Simulation summary

crystal	space group	functional	shear modulus (Hill average) [GPa]	Young's modulus (Hill average) [GPa]	elastic constant C11 [GPa]	elastic constant C12 [GPa]	elastic constant C13 [GPa]	elastic constant C33 [GPa]
ordered In0.5Ga0.5P	P-4m2	GFN1-xTB (tight binding)	30.95	81.24	115.4	41.49	58.09	104.0